First-principles data

Task: estimate the PBE result for CuAlAsBr (I212121) (+0.8% biaxial strain in the (001) plane).
Answer: a-axis length 5.955 Å, length of lattice vector b 6.157 Å, c-axis lattice parameter 11.36 Å, D_calc 3.914 g cm⁻³, mean nearest-neighbour distance 2.395 Å and shortest Al nearest-neighbour distance 2.416 Å

Task: estimate the r²SCAN result for GaAl3Sb2As2 (Pm) (-1% uniaxial strain along [010]).
Answer: strain energy Es 0.811 meV atom⁻¹ and applied uniaxial stress (σ > 0 for tension) -1.023 GPa

Task: estimate the revPBE+D3(BJ) result for Al3PAs2 (P3m1).
Answer: lowest optical-branch frequency at the BZ center (negative for an imaginary mode) 66.86 cm-1

Task: estimate the r2SCAN+rVV10 result for Sn2GeSi (P-4m2) (remark: doubtful: the gap is so narrow that the bands may be inverted).
Answer: hole effective mass mh* harmonically averaged over directions 0.051 m_0